Simulation summary

Calculations on tungsten replacing yttrium (WY) in y-yttrium disilicate (substituted fraction x = 1/8) with optB88-vdW (remark: doubtful: it includes the strain energy of another functional's geometry) yield a ΔE_sub of 8.41 eV.

Calculations on the (100) surface of Ir3Pt (I4/mmm) (5.8 Å film) with DFT-HSE06 yield a calculated bandgap energy of 0.00 eV.

Calculations on lead replacing aluminum (PbAl) (8-fold site) in rhombohedral RhCo2NiAl4 (R-3m, rhombohedral) (25% Pb-doped) with DFT-r2SCAN yield an average DOS within approximately ±0.4 eV of the Fermi level of 0.300 states/eV per atom, a DOS spin polarization near EF of 6.99 %, a total spin moment ms of the cell of 2.76 μB and a largest local spin magnetic moment μ_spin of 1.304 μB.

Calculations on a neutral missing zirconium atom (VZr) in cubic ZrCo4Au (F-43m, cubic) (24-atom simulation cell) with HSE12 yield an average DOS within approximately ±0.4 eV of the Fermi level of 0.304 states/eV per atom, a DOS spin polarization near EF of -6.15 %, a total spin moment ms of the cell of 30.76 μB and a largest local spin magnetic moment μ_spin of 2.141 μB.

With PET-OMat-S (machine-learned potential), we obtain for molybdenum replacing aluminum (MoAl) in hexagonal aluminum diboride (P6/mmm, hexagonal) (substituted fraction x = 1/24) a ΔE_sub of -1.31 eV.

Calculations on cubic VRh7 (Fm-3m, cubic) with rVV10 yield an average DOS within approximately ±0.4 eV of the Fermi level of 1.115 states/eV per atom.

With DFT-r2SCAN, we obtain for a neutral missing hafnium atom (VHf) in tetragonal HfSnO4 (I-4m2, tetragonal) (30-atom simulation cell) a mean radial displacement of the defect's first coordination shell (positive outward) of 0.273 angstrom and a maximum change in position of a host atom of 0.673 angstrom.

Calculations on neutral silver on the platinum site (AgPt) in orthorhombic PtAu4Ag (Cmc21, orthorhombic) (36-atom simulation cell) with DFT-r2SCAN yield an average DOS within approximately ±0.4 eV of the Fermi level of 0.311 states/eV per atom.

With DFT-PBEsol, we obtain for orthorhombic BaSr2LaRuZnO8 (Amm2, orthorhombic) an electron effective mass m* of 1.74 m_e.

With r2SCAN+SOC, we obtain for a neutral missing palladium atom (VPd) (site 3 of 5) in tetragonal PtPd12Sn3 (P4/mmm, tetragonal) (32-atom host supercell, chemical potentials taken from the elemental phases) (remark: doubtful: it includes the strain energy of another functional's geometry) an energy of formation of 1.06 eV.

With DFT-PBEsol, we obtain for Br substituting for Se (next to 1 Mo and 2 Re) in a sheet of TaMoReSe6 (1 in 18) (remark: doubtful) an E_vac − E_VBM of 4.18 eV.

With rev-vdW-DF2, we obtain for Hf2Sn2PtSe10 (Cm) a calculated minimum direct energy gap of 0.934 eV.